Computed values

Compound & Case & Functional & Remark & Transition-state energy relative to that on the clean surface, both referenced to the gas phase [eV] \\
\hline
reaction RhCl(CO)2* + Si* → Rh(CO)2* + SiCl* on Si-terminated MnP-type RhSi(011) (axes b < a < c) precovered with 12.6 Si per nm² & A = 1.58 nm² & r2SCAN+rVV10//rev-vdW-DF2 & the same calculation in rev-vdW-DF2 missed its lab check on clean surfaces' barriers; the search may have missed a lower arrangement of the layer & 0.38 \\
NbBr$_5$(a) → NbBr$_4$(a) + Br(a) on Si-terminated NbSi$_2$(10$\bar{1}$2) predosed to a coverage of 5.2 I atoms/nm² & A = 1.53 nm² & RPBE//rev-vdW-DF2 & the saddle has no imaginary mode on a rigid slab; the surface itself rearranges; the layer rearranges into a higher form than its reference, and a lower one may exist; it binds differently on the clean surface & 4.14 \\
reaction chd* → cyclo[CH2CHCHCHCHCH]* + H* on Ir(111) precovered with 1.9 (EtCp) per nm² & 1.61 nm² cell, chd: 1,3-cyclohexadiene & r2SCAN+rVV10//rev-vdW-DF2 & the same calculation in rev-vdW-DF2 missed its lab check on clean surfaces' barriers; the clean surface's cell may differ in width & 0.54 \\
the reaction Rh(EtCp)(chd)* → Rh(cyclo[C(CHCH3)CHCHCHCH])(chd)* + H* on Rh(211) precovered with 7.9 NH per nm² & 1.78 nm² cell, chd: 1,3-cyclohexadiene & r2SCAN+rVV10//rev-vdW-DF2 & the same calculation in rev-vdW-DF2 missed its lab check on clean surfaces' barriers; the slab's lower magnetic state isn't used; it binds differently on the clean surface & 3.72 \\
conversion of Cu(acac)2* to co-adsorbed Cu(CH$_3$C(O)CHC(CH$_2$)O)(acac)* and H* on Al-terminated θ-phase CuAl$_2$(001) covered beforehand with 2.7 CH$_3$CH(CH$_2$)CH$_3$ per nm² & 1.83 nm² cell, acac: acetylacetonate & rev-vdW-DF2 & this method missed its lab check on clean surfaces' barriers; the surface itself rearranges; the layer rearranges into a higher form than its reference, and a lower one may exist; the search may have missed a lower arrangement of the layer; the clean surface was searched harder than the layer & 0.07 \\
reaction Ru(C6H6)(chd)* → Ru(cyclo[CCHCHCHCHCH])(chd)* + H* on Al-terminated RuAl(100) precovered with 1.2 chd per nm² & 1.61 nm² cell, chd: 1,3-cyclohexadiene & RPBE//rev-vdW-DF2 & the barrier may be too low, as DFT didn't follow the whole path & 0.27 \\
reaction TaCl$_5$* → TaCl$_4$* + Cl* on Si-terminated TaSi$_2$(10$\bar{1}$2) precovered with 7.9 Cl per nm² & A = 1.53 nm² & optB88-vdW//rev-vdW-DF2 & the same calculation in rev-vdW-DF2 missed its lab check on clean surfaces' barriers; the layer has a lower arrangement that the search missed; the saddle has no imaginary mode on a rigid slab; the surface itself rearranges; counts from the reactant's rearranged layer; the top may be too high, as its layer is in a higher form than the reactant's; may include a further rebuilding of the surface; it binds differently on the clean surface & 2.63 \\
AlCl3(ad) → AlCl2(ad) + Cl(ad) on Al/Rh-terminated RhAl(110) precovered with 15.8 × 10¹⁴ Al atoms/cm² & slab cell with a surface area of 1.01 nm² & r2SCAN+rVV10//rev-vdW-DF2 & the same calculation in rev-vdW-DF2 missed its lab check on clean surfaces' barriers; the surface itself rearranges; the clean surface's value is doubtful & 0.60 \\